Calculated properties

crystal	symmetry	method	remark	result
CsNa2Au3Bi2	R-3m	optPBE-vdW	doubtful: it relaxed to a cell whose proportions differ from the given one's by over 8%	harmonic mean of the directional hole effective masses 0.117 m_0; G_VRH 9.22 GPa; isotropic Young's modulus in the Voigt–Reuss–Hill (VRH) scheme 23.90 GPa; elastic constant C11 36.11 GPa; elastic constant C12 21.31 GPa
lithium thallium zirconium fluoride LiTlZrF6	P312, trigonal	LDA	-	harmonic mean of the directional hole effective masses 1.290 m_0
vacancy-ordered double perovskite Cs2TeBr6	Fm-3m	r²SCAN	-	harmonic mean of the directional hole effective masses 1.719 m_0
rubidium cesium gold phosphide RbCs4AuP2	R-3m, rhombohedral	LDA	-	harmonic mean of the directional hole effective masses 0.603 m_0; G_VRH 8.67 GPa; isotropic Young's modulus in the Voigt–Reuss–Hill (VRH) scheme 23.15 GPa; elastic constant C11 40.76 GPa; elastic constant C12 21.90 GPa
scandium gallium nitride Sc5GaN6	P2/m, monoclinic	r²SCAN	-	harmonic mean of the directional hole effective masses 0.410 m_0
Cs2AgAs	Cmcm	r²SCAN	-	harmonic mean of the directional hole effective masses 1.246 m_0
LiNbPtHg intermetallic	F-43m, cubic	rSCAN	-	harmonic mean of the directional hole effective masses 0.296 m_0
potassium mercury telluride K2HgTe2	I4/mmm, tetragonal	r²SCAN+D3(BJ)	-	harmonic mean of the directional hole effective masses 0.780 m_0; 50th-percentile optical transition energy 4.764 eV